crystal	space group	system	functional	remark	result
hexagonal InBNAs	#187	-	DFT (LDA)	-	electron band mass 0.17 m₀
tetragonal Au2ZnSiS4	#121	at 4 GPa	DFT (r2SCAN)	-	electron band mass 0.16 m₀
GeSi3O8	P312	-	PBE+D3	doubtful: it includes the strain energy of another functional's geometry	enthalpy of formation -2.3 eV/atom
monoclinic WMoSSe3	#8	-	PET-OMat-S+D3(BJ) (machine-learned potential)	-	bulk modulus B_0 55 GPa